DFT results

With r2SCAN+rVV10, we obtain for the reaction Cl* → Cl(g) (desorption of a radical) at a surface In atom on otherwise clean InSb(110) (a neighbouring Sb bears nothing, 1.80 nm² cell) an In-Cl interatomic distance before bond rupture of 2.42 Å.